| Formula | Case | Theory | Result |
|---|---|---|---|
| product complex of the gas-phase ligand exchange Cu(dmap)2 + SiH(CH3)3 → CuH(dmap) + Si(CH3)3(OCH(CH2N(CH3)2)(CH3)) | doublet; dmap: 1-dimethylamino-2-propoxide | ωB97X-D3(BJ) | distance between the Cu and N atoms whose bond is broken in the reaction 2.15 angstrom; Cu–N Mayer BO (bond cleaved in the reaction) 0.32; distance between the Si and H atoms whose bond is broken in the reaction 3.57 angstrom; Si–H Mayer BO (bond cleaved in the reaction) 0.00; r(Cu–H) for the bond made in the reaction 1.56 angstrom; copper-hydrogen bond order from Mayer analysis for the bond that the reaction forms 0.99 |
| transition state of the gas-phase ligand exchange Cu(iPr-amd) + SiH2Cl2 → CuH + SiHCl2N(C(CH3)(NCH(CH3)2))(CH(CH3)2) | singlet path; iPr-amd: N,N'-diisopropylacetamidinate | ωB97X-D3(BJ) | Cu···N separation in the bond undergoing cleavage 1.88 angstrom; order of the breaking copper-nitrogen bond from Mayer analysis 0.69; Si···H separation in the bond undergoing cleavage 1.69 angstrom; order of the breaking silicon-hydrogen bond from Mayer analysis 0.42; interatomic distance R(Cu-H) of the incipient bond 1.55 angstrom; MBO of the forming Cu–H bond 0.46 |